{"formula": "MnV", "sg": "Pm-3m, cubic", "case": "+1.8% shear, axes [001] and [110]", "xc": "DFT-PBEsol", "mean distance to the nearest neighbour [Å]": 2.436, "shortest distance from Mn to its first shell of neighbours [Å]": 2.436, "longest distance from Mn to its first shell of neighbours [Å]": 2.478}
{"formula": "Ti8CN7", "sg": "Cmmm", "case": "+3% biaxial strain in the (001) plane", "xc": "GFN1-xTB (tight binding)", "energy relative to the unstrained cell [meV/atom]": 19.21, "mean in-plane stress, positive in tension [GPa]": 10.12}